gas-phase reaction HfI4 + Si(NH2)3 → HfI3 + SiI(NH2)3, second reactant: a molecular model of a K centre, which is a threefold Si with an unpaired electron; surface modeled: silicon nitride
functional: transition-state theory with Eckart tunneling on PBE0-D3(BJ)//ωB97X-D3(BJ)
remark: not checked against measurements; in ωB97M-V at 300 °C it's limited by collisions, so only an upper bound; the pair has a much lower bound form, so the molecule may stay on the site instead; another of the model's groups binds in the highest saddle, which may lie too low; overstated, as the saddle lies below the reactants; the pair may be trapped as a complex; strong spin-orbit coupling is left out
log10 of the rate constant in cm³ molecule⁻¹ s⁻¹ (100 °C, high-pressure limit): -10.6
log10 of the rate constant in cm³ molecule⁻¹ s⁻¹ (200 °C, high-pressure limit): -10.2
log10 of the rate constant in cm³ molecule⁻¹ s⁻¹ (300 °C, high-pressure limit): -9.9
log10 of the rate constant in cm³ molecule⁻¹ s⁻¹ (400 °C, high-pressure limit): -9.8

gas-phase ligand exchange between WO2Cl2 and Zn(C2H5)2 to form WO2(C2H5)Cl and Zn(C2H5)Cl
functional: transition-state theory with Eckart tunneling on PW6B95-D3(BJ)//ωB97X-D3(BJ)
remark: not checked against measurements; overstated, as the saddle lies below the reactants
log10 of the rate constant in cm³ molecule⁻¹ s⁻¹ (100 °C, high-pressure limit): -15.1
log10 of the rate constant in cm³ molecule⁻¹ s⁻¹ (200 °C, high-pressure limit): -15.2
log10 of the rate constant in cm³ molecule⁻¹ s⁻¹ (300 °C, high-pressure limit): -15.3
log10 of the rate constant in cm³ molecule⁻¹ s⁻¹ (400 °C, high-pressure limit): -15.4

gas-phase conversion of MoCl5 to Mo(NH2NH)Cl4 via protonolysis by N2H4 with release of HCl
functional: transition-state theory with Eckart tunneling on PBE0-D3(BJ)//ωB97X-D3(BJ)
remark: the same calculation in ωB97M-V missed its lab check on rates; overstated, as the saddle lies below the reactants
log10 of the rate constant in cm³ molecule⁻¹ s⁻¹ (100 °C, high-pressure limit): -10.7
log10 of the rate constant in cm³ molecule⁻¹ s⁻¹ (200 °C, high-pressure limit): -11.6
log10 of the rate constant in cm³ molecule⁻¹ s⁻¹ (300 °C, high-pressure limit): -12.1
log10 of the rate constant in cm³ molecule⁻¹ s⁻¹ (400 °C, high-pressure limit): -12.5

the gas-phase protolysis Si(CH3)3(N(CH3)2) + HCOOH → Si(CH3)2(N(CH3)2)(OCHO) + CH4
functional: transition-state theory with Eckart tunneling on PBE0-D3(BJ)//ωB97X-D3(BJ)
remark: the same calculation in ωB97M-V missed its lab check on rates
log10 of the rate constant in cm³ molecule⁻¹ s⁻¹ (100 °C, high-pressure limit): -36.2
log10 of the rate constant in cm³ molecule⁻¹ s⁻¹ (200 °C, high-pressure limit): -31.9
log10 of the rate constant in cm³ molecule⁻¹ s⁻¹ (300 °C, high-pressure limit): -29.1
log10 of the rate constant in cm³ molecule⁻¹ s⁻¹ (400 °C, high-pressure limit): -27.0

oxidative addition reaction Ir(acac)(CO) + CH3OH → IrH(CH3O)(acac)(CO) in the gas phase, acac: acetylacetonate
functional: transition-state theory with Eckart tunneling on PBE0-D3(BJ)//ωB97X-D3(BJ)
remark: the same calculation in ωB97M-V missed its lab check on rates; overstated, as the saddle lies below the reactants; may be far slower at low pressure
log10 of the rate constant in cm³ molecule⁻¹ s⁻¹ (100 °C, high-pressure limit): -9.4
log10 of the rate constant in cm³ molecule⁻¹ s⁻¹ (200 °C, high-pressure limit): -9.5
log10 of the rate constant in cm³ molecule⁻¹ s⁻¹ (300 °C, high-pressure limit): -10.1
log10 of the rate constant in cm³ molecule⁻¹ s⁻¹ (400 °C, high-pressure limit): -10.7

the gas-phase reaction SiCl3(CH2CH2CH3) + Si(OCH3)(OSiH3)3 → SiCl2(OCH3)(CH2CH2CH3) + SiCl(OSiH3)3, second reactant: a molecular model of a methoxy group; surface modeled: silica
functional: transition-state theory with Eckart tunneling on PBE0-D3(BJ)//ωB97X-D3(BJ)
remark: not checked against measurements; part of the path wasn't followed, so the barrier may be higher
log10 of the rate constant in cm³ molecule⁻¹ s⁻¹ (100 °C, high-pressure limit): -32.7
log10 of the rate constant in cm³ molecule⁻¹ s⁻¹ (200 °C, high-pressure limit): -29.6
log10 of the rate constant in cm³ molecule⁻¹ s⁻¹ (300 °C, high-pressure limit): -27.6
log10 of the rate constant in cm³ molecule⁻¹ s⁻¹ (400 °C, high-pressure limit): -26.1

gas-phase protolysis RuCp2 + HCOOH → Ru(HCOO)Cp + CpH
functional: transition-state theory with Eckart tunneling on PW6B95-D3(BJ)//ωB97X-D3(BJ)
remark: the same calculation in ωB97M-V missed its lab check on rates
log10 of the rate constant in cm³ molecule⁻¹ s⁻¹ (100 °C, high-pressure limit): -39.5
log10 of the rate constant in cm³ molecule⁻¹ s⁻¹ (200 °C, high-pressure limit): -34.0
log10 of the rate constant in cm³ molecule⁻¹ s⁻¹ (300 °C, high-pressure limit): -30.3
log10 of the rate constant in cm³ molecule⁻¹ s⁻¹ (400 °C, high-pressure limit): -27.8

gas-phase conversion of SiH(CH3)3 to SiH(CH3)2(OCHO) via protonolysis by HCOOH with release of CH4
functional: transition-state theory with Eckart tunneling on PBE0-D3(BJ)//ωB97X-D3(BJ)
remark: the same calculation in ωB97M-V missed its lab check on rates
log10 of the rate constant in cm³ molecule⁻¹ s⁻¹ (100 °C, high-pressure limit): -35.6
log10 of the rate constant in cm³ molecule⁻¹ s⁻¹ (200 °C, high-pressure limit): -31.3
log10 of the rate constant in cm³ molecule⁻¹ s⁻¹ (300 °C, high-pressure limit): -28.4
log10 of the rate constant in cm³ molecule⁻¹ s⁻¹ (400 °C, high-pressure limit): -26.3

gas-phase protolysis MoCp(CO)2(NO) + HI → MoI(CO)2(NO) + CpH
functional: transition-state theory with Eckart tunneling on PBE0-D3(BJ)//ωB97X-D3(BJ)
remark: the same calculation in ωB97M-V missed its lab check on rates
log10 of the rate constant in cm³ molecule⁻¹ s⁻¹ (100 °C, high-pressure limit): -25.9
log10 of the rate constant in cm³ molecule⁻¹ s⁻¹ (200 °C, high-pressure limit): -23.5
log10 of the rate constant in cm³ molecule⁻¹ s⁻¹ (300 °C, high-pressure limit): -21.8
log10 of the rate constant in cm³ molecule⁻¹ s⁻¹ (400 °C, high-pressure limit): -20.6

the gas-phase addition MoO2F2 + H2 → MoH(O)(OH)F2
functional: transition-state theory with Eckart tunneling on CCSD(T)//ωB97X-D3(BJ)
remark: not checked against measurements; may be far slower at low pressure; its basis overbinds saddles with such heavy atoms, so the barrier is probably too low
log10 of the rate constant in cm³ molecule⁻¹ s⁻¹ (100 °C, high-pressure limit): -34.0
log10 of the rate constant in cm³ molecule⁻¹ s⁻¹ (200 °C, high-pressure limit): -29.6
log10 of the rate constant in cm³ molecule⁻¹ s⁻¹ (300 °C, high-pressure limit): -26.5
log10 of the rate constant in cm³ molecule⁻¹ s⁻¹ (400 °C, high-pressure limit): -24.4

gas-phase reaction CoCp(CO)2 + Si(NH2)4 → Co(NH2)(CO)2 + Si(NH2)3(cyclo[CHCHCHCHCH]), second reactant: a molecular model of an amino group; surface modeled: silicon nitride
functional: transition-state theory with Eckart tunneling on PBE0-D3(BJ)//ωB97X-D3(BJ)
remark: not checked against measurements; another of the model's groups binds in the highest saddle, which may lie too low; needs a change of spin, so may be far slower
log10 of the rate constant in cm³ molecule⁻¹ s⁻¹ (100 °C, triplet path, high-pressure limit): -36.1
log10 of the rate constant in cm³ molecule⁻¹ s⁻¹ (200 °C, triplet path, high-pressure limit): -31.5
log10 of the rate constant in cm³ molecule⁻¹ s⁻¹ (300 °C, triplet path, high-pressure limit): -28.7
log10 of the rate constant in cm³ molecule⁻¹ s⁻¹ (400 °C, triplet path, high-pressure limit): -26.6

gas-phase conversion of InCl3 to In(SiH3)Cl2 via silylation by SiH4 with release of HCl
functional: transition-state theory with Eckart tunneling on PW6B95-D3(BJ)//ωB97X-D3(BJ)
remark: not checked against measurements
log10 of the rate constant in cm³ molecule⁻¹ s⁻¹ (100 °C, high-pressure limit): -30.7
log10 of the rate constant in cm³ molecule⁻¹ s⁻¹ (200 °C, high-pressure limit): -26.9
log10 of the rate constant in cm³ molecule⁻¹ s⁻¹ (300 °C, high-pressure limit): -24.4
log10 of the rate constant in cm³ molecule⁻¹ s⁻¹ (400 °C, high-pressure limit): -22.5

the gas-phase ligand exchange BCl3 + Si2H6 → BHCl2 + SiH3SiH2Cl
functional: transition-state theory with Eckart tunneling on PW6B95-D3(BJ)//ωB97X-D3(BJ)
remark: not checked against measurements
log10 of the rate constant in cm³ molecule⁻¹ s⁻¹ (100 °C, high-pressure limit): -26.6
log10 of the rate constant in cm³ molecule⁻¹ s⁻¹ (200 °C, high-pressure limit): -23.9
log10 of the rate constant in cm³ molecule⁻¹ s⁻¹ (300 °C, high-pressure limit): -22.1
log10 of the rate constant in cm³ molecule⁻¹ s⁻¹ (400 °C, high-pressure limit): -20.9

gas-phase ligand exchange between IrCl(CO)3 and Zn(C2H5)2 to form Ir(C2H5)(CO)3 and Zn(C2H5)Cl
functional: transition-state theory with Eckart tunneling on ωB97M-V//ωB97X-D3(BJ)
remark: not checked against measurements; overstated, as the saddle lies below the reactants
log10 of the rate constant in cm³ molecule⁻¹ s⁻¹ (100 °C, high-pressure limit): -14.7
log10 of the rate constant in cm³ molecule⁻¹ s⁻¹ (200 °C, high-pressure limit): -15.0
log10 of the rate constant in cm³ molecule⁻¹ s⁻¹ (300 °C, high-pressure limit): -15.2
log10 of the rate constant in cm³ molecule⁻¹ s⁻¹ (400 °C, high-pressure limit): -15.3

the gas-phase reaction Hf(CH3CH(CH3)O)4 + SiH3OH → Hf(CH3CH(CH3)O)3(OSiH3) + CH3CH(CH3)OH, second reactant: a molecular model of a lone silanol, in its smallest model; surface modeled: silica
functional: transition-state theory with Eckart tunneling on PW6B95-D3(BJ)//ωB97X-D3(BJ)
remark: not checked against measurements; overstated, as the saddle lies below the reactants
log10 of the rate constant in cm³ molecule⁻¹ s⁻¹ (100 °C, high-pressure limit): -12.2
log10 of the rate constant in cm³ molecule⁻¹ s⁻¹ (200 °C, high-pressure limit): -13.2
log10 of the rate constant in cm³ molecule⁻¹ s⁻¹ (300 °C, high-pressure limit): -13.9
log10 of the rate constant in cm³ molecule⁻¹ s⁻¹ (400 °C, high-pressure limit): -14.3

gas-phase reaction MoOF4 + cyclo[OSiH2OSiH2OSiH2] → MoO(OSiH2OSiH2OSiH2F)F3, second reactant: a molecular model of a siloxane ring of three Si; surface modeled: silica
functional: transition-state theory with Eckart tunneling on PW6B95-D3(BJ)//ωB97X-D3(BJ) (ωB97X-V for some structures)
remark: not checked against measurements
log10 of the rate constant in cm³ molecule⁻¹ s⁻¹ (100 °C, high-pressure limit): -17.7
log10 of the rate constant in cm³ molecule⁻¹ s⁻¹ (200 °C, high-pressure limit): -17.0
log10 of the rate constant in cm³ molecule⁻¹ s⁻¹ (300 °C, high-pressure limit): -16.6
log10 of the rate constant in cm³ molecule⁻¹ s⁻¹ (400 °C, high-pressure limit): -16.2

the gas-phase abstraction Al(CH3)2Cl + H → Al(CH3)2 + HCl
functional: transition-state theory with Eckart tunneling on CCSD(T)//ωB97X-D3(BJ)
remark: this method's rates of abstraction were about tenfold off measurements
log10 of the rate constant in cm³ molecule⁻¹ s⁻¹ (100 °C, high-pressure limit): -21.6
log10 of the rate constant in cm³ molecule⁻¹ s⁻¹ (200 °C, high-pressure limit): -19.3
log10 of the rate constant in cm³ molecule⁻¹ s⁻¹ (300 °C, high-pressure limit): -17.8
log10 of the rate constant in cm³ molecule⁻¹ s⁻¹ (400 °C, high-pressure limit): -16.7

the gas-phase reaction HF + cyclo[OSiH2OSiH2OSiH2] → HOSiH2OSiH2OSiH2F, second reactant: a molecular model of a siloxane ring of three Si; surface modeled: silica
functional: transition-state theory with Eckart tunneling on ωB97M-V//ωB97X-D3(BJ)
remark: not checked against measurements
log10 of the rate constant in cm³ molecule⁻¹ s⁻¹ (100 °C, high-pressure limit): -21.7
log10 of the rate constant in cm³ molecule⁻¹ s⁻¹ (200 °C, high-pressure limit): -19.7
log10 of the rate constant in cm³ molecule⁻¹ s⁻¹ (300 °C, high-pressure limit): -18.4
log10 of the rate constant in cm³ molecule⁻¹ s⁻¹ (400 °C, high-pressure limit): -17.5

gas-phase reaction Hf(MeCp)2(CH3)2 + Si(OH)(NH2)3 → Hf(OSi(NH2)3)(MeCp)(CH3)2 + MeCpH, second reactant: a molecular model of a silanol on nitride; surface modeled: silicon nitride; MeCpH: 1-methylcyclopentadiene
functional: transition-state theory with Eckart tunneling on ωB97M-V//ωB97X-D3(BJ)
remark: not checked against measurements; part of the path wasn't followed, so the barrier may be higher
log10 of the rate constant in cm³ molecule⁻¹ s⁻¹ (100 °C, high-pressure limit): -24.6
log10 of the rate constant in cm³ molecule⁻¹ s⁻¹ (200 °C, high-pressure limit): -23.0
log10 of the rate constant in cm³ molecule⁻¹ s⁻¹ (300 °C, high-pressure limit): -21.9
log10 of the rate constant in cm³ molecule⁻¹ s⁻¹ (400 °C, high-pressure limit): -21.1

gas-phase reaction MoH2Cp2 + HOSiH2OSiH2OH → MoH(OSiH2OSiH2OH)Cp2 + H2, path: proton relay through the neighboring OH; second reactant: a molecular model of a pair of neighbouring silanols; surface modeled: silica
functional: transition-state theory with Eckart tunneling on PBE0-D3(BJ)//ωB97X-D3(BJ)
remark: not checked against measurements; the direct proton transfer may be lower
log10 of the rate constant in cm³ molecule⁻¹ s⁻¹ (100 °C, high-pressure limit): -38.0
log10 of the rate constant in cm³ molecule⁻¹ s⁻¹ (200 °C, high-pressure limit): -33.4
log10 of the rate constant in cm³ molecule⁻¹ s⁻¹ (300 °C, high-pressure limit): -30.4
log10 of the rate constant in cm³ molecule⁻¹ s⁻¹ (400 °C, high-pressure limit): -28.3

the gas-phase insertion RhCl(PF3)2 + SiH2 → Rh(SiH2Cl)(PF3)2
functional: transition-state theory with Eckart tunneling on r2SCAN-D4//ωB97X-D3(BJ)
remark: the same calculation in ωB97M-V missed its lab check on rates; in ωB97M-V at 300 °C it's limited by collisions, so only an upper bound; overstated, as the saddle lies below the reactants; may be far slower at low pressure
log10 of the rate constant in cm³ molecule⁻¹ s⁻¹ (100 °C, high-pressure limit): -9.4
log10 of the rate constant in cm³ molecule⁻¹ s⁻¹ (200 °C, high-pressure limit): -9.3
log10 of the rate constant in cm³ molecule⁻¹ s⁻¹ (300 °C, high-pressure limit): -9.3
log10 of the rate constant in cm³ molecule⁻¹ s⁻¹ (400 °C, high-pressure limit): -9.2

gas-phase ligand exchange between NbI5 and SiH2Cl2 to form NbClI4 and SiH2ClI
functional: transition-state theory with Eckart tunneling on ωB97M-V//ωB97X-D3(BJ)
remark: not checked against measurements
log10 of the rate constant in cm³ molecule⁻¹ s⁻¹ (100 °C, high-pressure limit): -26.1
log10 of the rate constant in cm³ molecule⁻¹ s⁻¹ (200 °C, high-pressure limit): -23.9
log10 of the rate constant in cm³ molecule⁻¹ s⁻¹ (300 °C, high-pressure limit): -22.4
log10 of the rate constant in cm³ molecule⁻¹ s⁻¹ (400 °C, high-pressure limit): -21.3

the gas-phase reaction MoO2Br2 + SiCl(OSiH3)3 → MoO2BrCl + SiBr(OSiH3)3, second reactant: a molecular model of a chloride; surface modeled: silica
functional: transition-state theory with Eckart tunneling on PW6B95-D3(BJ)//ωB97X-D3(BJ)
remark: not checked against measurements
log10 of the rate constant in cm³ molecule⁻¹ s⁻¹ (100 °C, high-pressure limit): -32.0
log10 of the rate constant in cm³ molecule⁻¹ s⁻¹ (200 °C, high-pressure limit): -28.9
log10 of the rate constant in cm³ molecule⁻¹ s⁻¹ (300 °C, high-pressure limit): -26.9
log10 of the rate constant in cm³ molecule⁻¹ s⁻¹ (400 °C, high-pressure limit): -25.4

gas-phase ligand exchange Ru(EtCp)2 + AlH3 → RuH(EtCp) + AlH2(EtCp)
functional: transition-state theory with Eckart tunneling on ωB97M-V//ωB97X-D3(BJ)
remark: not checked against measurements; in ωB97M-V at 300 °C it's limited by the products' separation, so only an upper bound
log10 of the rate constant in cm³ molecule⁻¹ s⁻¹ (100 °C, high-pressure limit): -44.3
log10 of the rate constant in cm³ molecule⁻¹ s⁻¹ (200 °C, high-pressure limit): -36.0
log10 of the rate constant in cm³ molecule⁻¹ s⁻¹ (300 °C, high-pressure limit): -30.7
log10 of the rate constant in cm³ molecule⁻¹ s⁻¹ (400 °C, high-pressure limit): -26.9